First-principles data

Rh(211) with adsorbed RhCl2 | rev-vdW-DF2 | shortest adsorbate-surface Rh-Rh bond length: 2.55 Å | shortest Cl–Rh bond length between adsorbate and surface: 2.41 Å | length of the longest Rh-Cl bond within the adsorbed species: 2.46 Å